First-principles data

* Ti2Cu2B3 (Cmcm): r2SCAN incompressibility 206 GPa